r2SCAN+rVV10 run on clean Ta(110) surface, surface Ta atom (bonded to H and 10 Ta, and to C and Pt of the adsorbate; 0.2 Å above the adsorbate-free surface's top heavy atom) beside reacted Pt(MeCp)Me3 (split into C8H13Pt (on Ta) and CH3 (on Ta)), coverage 0.81 per nm² (remark: other products may be lower) finished: r(Ta-H) = 2.29 angstrom, shortest Ta–Ta bond length = 2.84 angstrom, max. Ta-Ta bond distance = 3.38 angstrom, surface–adsorbate Ta–C bond length = 2.49 angstrom, surface–adsorbate Ta–Pt bond length = 2.85 angstrom